DFT results

At the r²SCAN level, an In atom (bonded to 5 O; 3.20 Å from the defect) at an O vacancy holding one H (charge -1; as H on metal; the missing O was bonded to 1 In and 2 Ga; nearest metals Ga at 1.6 Å, In at 1.6 Å, Ga at 2.2 Å, In at 3.1 Å and Ga at 3.6 Å) in amorphous InGaZnO4 (cooled at 3 K/ps) (remark: such values missed their lab check, which had only other elements; a learned potential made the glass; metals trap two of the electrons, and in HSE06 such forms are almost never as stable as charge +1; the sign means little, as η is near 1) shows a ¹¹⁵In quadrupole coupling C_Q (eQV_zz/h) of 140 MHz and a η (EFG) of 0.92. At the HSE06 on r2SCAN geometries level, an In atom (bonded to 5 O; 3.79 Å from the defect) at interstitial H (charge -1; as H on metal; nearest metals In at 1.9 Å, In at 2.0 Å, In at 2.8 Å, In at 2.8 Å and In at 3.3 Å) in amorphous-phase In2O3 (remark: such values missed their lab check, which had only other elements; a learned potential made the glass; usually not the lowest form at this charge) shows a ¹¹⁵In quadrupole coupling C_Q (eQV_zz/h) of 167 MHz. According to LAK on r2SCAN geometries, an In atom (bonded to 6 O; 2.75 Å from the defect) at interstitial H (charge +1; as a hydroxyl; nearest metals Zn at 2.2 Å, Zn at 2.6 Å, In at 2.6 Å, In at 2.7 Å and In at 2.8 Å) in amorphous oxide with a metal composition of In:Ga:Zn = 4:2:3 (remark: such values missed their lab check, which had only other elements; a learned potential made the glass) has a ¹¹⁵In quadrupole coupling C_Q (eQV_zz/h) of -184 MHz. According to r²SCAN, an In atom (bonded to 5 O; 3.54 Å from the defect) at an O vacancy (charge +2; the missing O was bonded to 2 In and 2 Zn; nearest metals In at 2.2 Å, In at 2.3 Å, Zn at 2.4 Å, Zn at 2.8 Å and Zn at 3.0 Å) in amorphous oxide with a metal composition of In:Ga:Zn = 3:1:1 (remark: such values missed their lab check, which had only other elements; a learned potential made the glass) has a ¹¹⁵In quadrupole coupling C_Q (eQV_zz/h) of -120 MHz and a η (EFG) of 0.70. At the LAK on r2SCAN geometries level, an In atom (bonded to 6 O; 3.82 Å from the defect) at an O vacancy holding two H (charge 0; as two H on metals; the missing O was bonded to 2 In and 2 Zn; nearest metals In at 2.1 Å, Zn at 2.2 Å, Zn at 2.3 Å, In at 2.3 Å and Zn at 3.3 Å) in a-In-Zn-O (cation ratio In:Zn = 2:1) (remark: such values missed their lab check, which had only other elements; a learned potential made the glass; the sign means little, as η is near 1) shows a ¹¹⁵In quadrupole coupling C_Q (eQV_zz/h) of -194 MHz. According to LAK on r2SCAN geometries, an In atom (bonded to 6 O; 2.97 Å from the defect) at interstitial H (charge -1; as H on metal; nearest metals In at 1.9 Å, In at 2.0 Å, Ga at 2.8 Å, In at 3.0 Å and In at 3.1 Å) in amorphous In-Ga-Zn oxide (In:Ga:Zn = 4:1:1) (remark: such values missed their lab check, which had only other elements; a learned potential made the glass; usually not the lowest form at this charge) has a ¹¹⁵In quadrupole coupling C_Q (eQV_zz/h) of -175 MHz. At the HSE06 on r2SCAN geometries level, an In atom (bonded to 6 O at 2.15 to 2.26 Å) in amorphous oxide with a metal composition of In:Ga:Zn = 10:1:1 (defect-free, quenched sample 3) (remark: such values missed their lab check, which had only other elements; a learned potential made the glass) shows a ¹¹⁵In quadrupole coupling C_Q (eQV_zz/h) of -140 MHz. At the r²SCAN level, an In atom (neighbours O at 2.14, 2.16, 2.17, 2.26 and 2.29 Å; H at 1.88 Å; nearest metal Zn at 3.18 Å; 1.88 Å from the defect) at an O vacancy holding two H (charge 0; as two H on metals; the missing O was bonded to 2 In and 1 Ga; nearest metals Ga at 1.8 Å, In at 2.1 Å, In at 2.4 Å, Ga at 3.4 Å and Zn at 3.5 Å) in amorphous In-Ga-Zn oxide (In:Ga:Zn = 3:1:2) (remark: such values missed their lab check, which had only other elements; a learned potential made the glass) shows a ¹¹⁵In quadrupole coupling C_Q (eQV_zz/h) of 163 MHz and a η (EFG) of 0.64. According to HSE06 on r2SCAN geometries, an In atom (bonded to 5 O; to 6 O without the defect; 2.15 Å from the defect) at an O vacancy (charge 0; the missing O was bonded to 3 In; nearest metals In at 1.7 Å, In at 2.0 Å, In at 2.1 Å, In at 3.7 Å and In at 3.7 Å) in amorphous In-Ga oxide (In:Ga = 3:1) (remark: such values missed their lab check, which had only other elements; a learned potential made the glass; the structure isn't a minimum in HSE06; it may ionize in a larger cell) has a ¹¹⁵In quadrupole coupling C_Q (eQV_zz/h) of -168 MHz. At the r2SCAN with semicore states level, an In atom (bonded to 6 O at 2.05 to 2.32 Å) in amorphous In-Ga-Zn oxide (In:Ga:Zn = 2:1:1) (defect-free, quenched sample 4) (remark: such values missed their lab check, which had only other elements; a learned potential made the glass) shows a ¹¹⁵In quadrupole coupling C_Q (eQV_zz/h) of 214 MHz. At the r²SCAN level, an In atom (bonded to 5 O; 3.07 Å from the defect) at interstitial H (charge -1; as a hydroxyl; nearest metals Zn at 2.4 Å, In at 2.6 Å, In at 2.8 Å, In at 2.9 Å and In at 3.1 Å) in amorphous oxide with a metal composition of In:Ga:Zn = 5:1:6 (remark: such values missed their lab check, which had only other elements; a learned potential made the glass; metals trap two of the electrons, and in HSE06 such forms are almost never as stable as charge +1; includes a lasting rearrangement of the glass; the sign means little, as η is near 1) shows a ¹¹⁵In quadrupole coupling C_Q (eQV_zz/h) of -216 MHz and a η (EFG) of 0.98.